First-principles data

D88 Zr₅Si₃ by DFT (LDA) -> density of electronic states g(E) within roughly 0.4 eV on either side of the Fermi level 0.493 states/eV per atom
tetragonal Pd₂Si (No. 129), aluminum-on-silicon substitution, 1 in 8 by DFT-PBEsol -> density of electronic states g(E) within roughly 0.4 eV on either side of the Fermi level 0.152 states/eV per atom